Computed values

[PBEsol on HSE06 geometries] C in Fd-3m, F on C's site, charge 0, spin 3/2, about C3v symmetry, nucleus: C with 3 C at 1.47 to 1.48 Å, with the most spin, mean of 3 alike (remark: a state with opposed spins is lower; not HSE06's ground state): isotropic ¹³C hyperfine coupling constant = 40.1 MHz, ¹³C anisotropic hyperfine parameter b (A∥ = a + 2b) = 25.6 MHz, Voronoi spin population of the atom = 0.644 electrons
[PBEsol on HSE06 geometries] 4H-SiC in P63mc, interstitial N next to interstitial N, 4H polytype, charge +1, spin 1/2, about C1 symmetry, nucleus: C with 2 N at 1.39 to 1.43 Å and 3 Si at 1.90 to 2.24 Å, 1.43 Å from the atom with the most spin (remark: this charge is never the stable one): isotropic ¹³C hyperfine coupling constant = -6.64 MHz, ¹³C anisotropic hyperfine parameter b (A∥ = a + 2b) = 17.4 MHz, Voronoi spin population of the atom = 0.145 electrons
[DD-PBE0 on HSE06 geometries] beta-Si3N4, C-for-N substitution paired with an Al-for-Si substitution, charge +1, spin 1/2, on the N site with 3 Si at a mean 1.73 Å, about C1 symmetry, nucleus: C with 1 N at 1.54 Å, 2 Si at 1.93 Å and 1 Al at 2.26 Å, part of the defect and with the most spin: isotropic ¹³C hyperfine coupling constant = 67.5 MHz, ¹³C anisotropic hyperfine parameter b (A∥ = a + 2b) = 59.9 MHz, Voronoi spin population of the atom = 0.603 electrons